First-principles data

r²SCAN predicts that orthorhombic Nb2MoCN2 (Pmm2, #25) has a formation energy from the elements of -0.92 eV per atom.
r²SCAN gives palmierite-type Ba$_{3}$Nb$_{2}$O$_{8}$ a formation energy from the elements of -3.16 eV per atom.
r2SCANh gives Ga$_{4}$SnO$_{8}$ (C2/m, no. 12) a formation energy from the elements of -2.05 eV per atom.
r²SCAN gives PdPtHg$_{2}$ (Cmcm, no. 63) a formation energy from the elements of -0.08 eV per atom.